Calculated properties

Q: What does r²SCAN+rVV10//rev-vdW-DF2 give for SiCl3(a) → SiCl2(a) + Cl(a) on the Ru(0001) facet (remark: not checked against measurements)?
A: The reaction energy with each species adsorbed separately is -0.92 eV.

Q: What does rev-vdW-DF2 give for C2H4(a) → 2 CH2(a) over Mo(110) (remark: not checked against measurements)?
A: The reaction energy with each species adsorbed separately is -0.08 eV.